Cd₂Zn₆S₅Se₃ [P3m1] | Stillinger-Weber (force field) | arithmetic mean of the Voigt and Reuss shear moduli: 33.37 GPa | VRH Young's modulus: 87.77 GPa | elastic tensor component C11: 124.7 GPa | elastic tensor component C12: 55.35 GPa | elastic tensor component C13: 54.32 GPa | elastic tensor component C33: 134.3 GPa
AlBNAs [P-6m2] | rVV10 (remark: doubtful: it relaxed to a cell whose proportions differ from the given one's by over 8%) | electron band mass: 0.11 m_0
intermetallic Ba₃Au₂ [R-3], (0001) biaxial strain, ε = -1% | DFT (PBEsol) | average volume per atom: 35.6 Å³/atom
GeSi₃O₈ [Immm], at 8 GPa | r2SCAN meta-GGA | average volume per atom: 8.0 Å³/atom
potassium silver bismuth iodide K₂AgBiI₆ [Fm-3m] | DFT (PBEsol) | enthalpy of formation: -0.93 eV per atom
Al₄P₃As [P-4m2] | DFT (PBE) | mass per unit volume: 2.663 g/cm^3 | average nearest-neighbor distance: 2.400 angstrom | a: 3.933 angstrom | unit-cell parameter c: 11.12 angstrom | mean distance d_avg of the 4 nearest atoms from the Al site: 2.408 angstrom
SnSiGe₂ [P3m1] | optB88-vdW (remark: doubtful: it includes the strain energy of another functional's geometry) | enthalpy of formation: 0.13 eV per atom
zinc-blende InP [F-43m] | DFT (PBE) | hole effective mass (harmonic mean over directions): 0.101 m_0 [measured: hole mass = 0.4 m_e (sphalerite)]
intermetallic Co₆Pd [C2/m], (001) biaxial strain, ε = -2.4% | MEAM (force field) | average volume per atom: 11.5 Å³/atom
scandium niobium indium carbide ScNbInC [P6₃mc] | SevenNet-0 (machine-learned potential) | average volume per atom: 17.0 Å³/atom
scandium gallium aluminum selenide Sc₂GaAlSe₆ [R3] | MACE-MPA-0 (machine-learned potential) | average volume per atom: 23.6 Å³/atom
intermetallic AuCuSn₂ [Pmma] | PBE+rVV10L (remark: doubtful: it includes the strain energy of another functional's geometry) | enthalpy of formation: -0.11 eV per atom